substitutional C on an O site near the amorphous SiO2/amorphous InGaZnO4 interface, 1.2 Å into the amorphous SiO2 from interface 1 | TASK (remark: one site in one model; one charge is only metastable; a nearby site is lower; a lower state of another sort isn't counted; includes a wider rearrangement of the stack; an unsure charge correction; the same calculation in HSE06 missed its lab check) | E_t − E_v (+4/+3), a-InGaZnO4: 3.71 eV
interstitial oxygen near the interface between amorphous HfO2 and the underlying amorphous InGaZnO4, 3.9 Å into the amorphous HfO2 from interface 1, bonded to 3 Hf + 1 O at charge +2, bonded to 3 Hf at charge -2 | DFT-HSE06 (remark: one site in one model; a metastable level; the glass itself may hold the carrier; includes a wider rearrangement of the stack; the defect moves or rebonds away from this site; not converged with the cell's size; this method missed its lab check) | E_t − E_v (-1/-2), a-InGaZnO4: 0.96 eV | depth of the (-1/-2) defect level below the conduction band edge of amorphous InGaZnO4: 1.66 eV | E_t − E_v (-1/-2), a-HfO2: 0.59 eV | depth of the (-1/-2) defect level below the conduction band edge of amorphous HfO2: 4.96 eV
missing O atom near the interface of amorphous Al2O3 with amorphous InGaZnO4, 1.2 Å into the amorphous Al2O3 from interface 1 | DFT-r2SCAN (remark: one site in one model; one charge is only metastable; the defect moves or rebonds away from this site; includes a wider rearrangement of the stack; a lower structure may be missing; the same calculation in HSE06 missed its lab check) | E_t − E_v (+2/+1), a-InGaZnO4: 3.30 eV | E_t − E_v (+2/0), a-InGaZnO4: 2.41 eV